Computed values

Task: estimate the PET-OMat-S (machine-learned potential) result for the (11-20) SrScPt2Ga2 surface (space group P-3m1) (8.8 Å slab).
Answer: E_surf 1.04 J/m^2